Computed values

- NbS$_{2}$H, two-dimensional crystal, bilayer, 180° twist, S on top of S: HSE06+D3 lattice constant a 3.297 Å, height between the outermost atoms 10.08 Å, spacing of the two layers' centres 6.832 Å
- Nb$_{2}$Cd$_{3}$Ir$_{3}$ (No. 166), SL with (m, n) = (1, 1): optPBE-vdW calculated band gap 0.00 eV
- Ag$_{2}$CuNi (No. 65), SL with (m, n) = (1, 1): DFT (r2SCAN) calculated band gap 0.00 eV
- Nb2MoCu (P4/mmm): BEEF-vdW density of states within about 0.4 eV of the Fermi level 0.804 states/eV per atom
- ordered IrCoSi$_{0.5}$Ge$_{0.5}$ (No. 129), SL with (m, n) = (2, 2): DFT (r2SCAN) (remark: doubtful: the cells may be in different spin or electronic states, so their differences needn't come from the stated change) net magnetic moment 0.59 μB per atom
- Nb$_{5}$V$_{5}$Pd$_{2}$ (No. 47), SL with (m, n) = (1, 1): DFT-PBEsol density of states within about 0.4 eV of the Fermi level 1.169 states/eV per atom
- Zr$_{2}$NbVC$_{2}$N$_{2}$ (No. 25), SL with (m, n) = (1, 1): PBEsol+DMFT calculated band gap 0.00 eV
- ordered Mg$_{0.5}$Zn$_{0.25}$Cd$_{0.25}$S$_{0.25}$Se$_{0.75}$ (No. 8), SL with (m, n) = (1, 1): DFT (r2SCAN) calculated band gap 2.11 eV
- TiN (No. 189): DFT-PBEsol density of states within about 0.4 eV of the Fermi level 0.672 states/eV per atom
- TiCo$_{2}$CuAl$_{2}$ (No. 38): DFT-PBEsol volume 12.2 Å³ per atom
- ordered In$_{0.5}$Ga$_{1.5}$NAs (No. 115): rMS-RPBEl density of states within about 0.4 eV of the Fermi level 0.077 states/eV per atom
- SrZnIn2Sn (I4mm): DFT-PBEsol density of states within about 0.4 eV of the Fermi level 0.302 states/eV per atom